According to DFT-PBEsol, trigonal HfZr3P4 (P-3m1, no. 164) (P-3m1 order with 20% unlike pairs) has a volume of 18.0 Å³ per atom.